Calculated properties

compound  space group  case  functional  remark  result
GeSc2Se2Te2  -  2D form  rev-vdW-DF2  -  density of states within about 0.2 eV of the Fermi energy 0.282 states/eV per atom
hexagonal BaCuP (barium copper phosphide)  P63/mmc, #194  -0.5% uniaxial strain parallel to [0001]  vdW-DF  -  density of states within about 0.2 eV of the Fermi energy 0.055 states/eV per atom; strain energy 0.077 meV atom⁻¹; σ (uniaxial, tension positive) -0.383 GPa
cubic Li-Ag-Ga compound LiAg2Ga  Fm-3m, #225  in the unit cell of LiAg2Al  rSCAN  -  density of states within about 0.2 eV of the Fermi energy 0.259 states/eV per atom; average Fermi velocity 12.73 10⁵ m/s
tetragonal Cu2TlTe2 (copper thallium telluride)  I4/mmm, #139  -  revPBE  -  density of states within about 0.2 eV of the Fermi energy 0.392 states/eV per atom
W3Mo2  Fmmm  -1.2% biaxial strain in the (100) plane  GGA-PBE  -  density of states within about 0.2 eV of the Fermi energy 0.506 states/eV per atom; strain energy 8.605 meV atom⁻¹; mean biaxial stress (tension positive) -7.014 GPa
orthorhombic SnCdRb2IBr5  Pmmm, #47  -  revPBE+D3(BJ)  -  density of states within about 0.2 eV of the Fermi energy 0.021 states/eV per atom
orthorhombic Nb2CSi  Pmmn, #59  in the unit cell of Zr2CSi  GGA-PBE  -  density of states within about 0.2 eV of the Fermi energy 0.562 states/eV per atom
TaNiSi4  F222  -  WC  -  density of states within about 0.2 eV of the Fermi energy 0.666 states/eV per atom
TiTaGe2  Pmm2  -  GGA-PBE  -  density of states within about 0.2 eV of the Fermi energy 0.445 states/eV per atom; average Fermi velocity 6.114 10⁵ m/s
hexagonal PdNiGe (palladium nickel germanide)  P63/mmc, #194  -  GGA-PBE  -  density of states within about 0.2 eV of the Fermi energy 0.663 states/eV per atom
trigonal TiSi2TaC4  P3m1, #156  +3% uniaxial deformation along [0001], cell otherwise fixed  GGA-PBE  -  density of states within about 0.2 eV of the Fermi energy 0.283 states/eV per atom; strain energy 11.30 meV atom⁻¹; σ (uniaxial, tension positive) 10.11 GPa
cubic ordered Ba0.5Sr0.5RuO3  Fm-3m, #225  -  GGA-PBEsol  -  density of states within about 0.2 eV of the Fermi energy 0.557 states/eV per atom; near-EF spin polarization 7.71 %; max. atomic spin moment ms 1.022 μ_B
orthorhombic Ir-Cu compound IrCu3  Cmmm, #65  in the unit cell of CoCu3  GGA-PBEsol  -  density of states within about 0.2 eV of the Fermi energy 0.624 states/eV per atom; average Fermi velocity 4.124 10⁵ m/s
monoclinic CoPdNi2Ge4 (cobalt palladium nickel germanide)  Pm, #6  +1.5% uniaxial deformation along [100], cell otherwise fixed  GGA-PBE  -  density of states within about 0.2 eV of the Fermi energy 0.323 states/eV per atom
eta2-AlCu  C2/m  +3% biaxial strain in the (001) plane  GGA-PBEsol  -  density of states within about 0.2 eV of the Fermi energy 0.213 states/eV per atom; strain energy 16.52 meV atom⁻¹; mean biaxial stress (tension positive) 6.453 GPa
tetragonal HfSnS4 (hafnium tin sulfide)  P-4m2, #115  -  PBE+SOC  doubtful  density of states within about 0.2 eV of the Fermi energy 0.095 states/eV per atom